1. Ba₂Zn₂PAsO(010) slab [Cm], film thickness 4.0 Å: HSE06 calculated band-gap energy 1.4 eV
2. TaPd₂Cu [I4/mmm]: BLYP calculated band-gap energy 0.0 eV
3. MnAu₂Zn, slab cut parallel to the (110) plane, ~9 Å thick: r2SCAN calculated band-gap energy 0.0 eV
4. ScIn₂Al₂N₅ [Cm]: DSH calculated band-gap energy 3.1 eV
5. HfSTe [P2/m], freestanding sheet, N = 4 layers: PBEsol calculated band-gap energy 0.0 eV
6. Y2LuScO6 [P21/c], (010) surface, 8.2 Å film: PBEsol calculated band-gap energy 3.2 eV
7. BAl2InSb2As2 [P2]: PBEsol calculated band-gap energy 0.0 eV
8. CsKPb₂Br₆ [Amm2]: HSE12 calculated band-gap energy 3.9 eV
9. CdHgGeSe₄ [I-4]: LAK calculated band-gap energy 1.4 eV
10. La₂AgCu, slab cut parallel to the (110) plane, ≈8 Å thick, Ag → Au substitution at the outermost Ag sites: optB88-vdW calculated band-gap energy 0.0 eV
11. SrPtAl₂ [R-3m]: HSE06 calculated band-gap energy 0.0 eV
12. CuAsSe2 [Pnma], sheet, 1 layer: HSE12s+SOC calculated band-gap energy 0.5 eV
13. Co₂NiAl₅(100) slab [I4mm], film thickness 5.9 Å: HSE12 calculated band-gap energy 0.0 eV
14. In2GeTe6 [C2/c]: HSE06 calculated band-gap energy 1.2 eV
15. MgCd₃SSe₃ [P1]: HSE12 calculated band-gap energy 2.4 eV
16. Hf₅TaC₆(010) slab [C2/m], film thickness 9.7 Å: HSE06 calculated band-gap energy 0.0 eV